DFT results

At the r2SCAN meta-GGA level, monoclinic strontium magnesium indium nitride (Sr2MgIn2N4) (space group C2/m, no. 12) shows a formation energy from the elements of -0.57 eV atom⁻¹.